First-principles data

Calculations on Pt4Al5Si3 [I-42m, No. 121] with r2SCAN yield a photon-energy span of the optically clear window above the lowest-lying plasmon mode of 0.00 eV, a spectral width of the hyperbolic region of 0.00 eV, a CIELAB chroma C*ab of 57, a L* of 84, a CIE a* of 5 and a CIE 1976 colour parameter b* of 57.
With r2SCAN, we obtain for In6PbTe2 [I4mm] an α_sol (flat surface) of 31 %, a plasmonic quality factor −ε1/ε2 at 350 nm of 0.89, a power reflection coefficient at 350 nm of 63 %, a daylight transmittance at a film thickness of 10 nm of 20 %, a difference in reflectivity between polarization directions at a wavelength of 350 nm of 13 points and a principal plasma energy ratio ħω_p,mid/ħω_p,max of 1.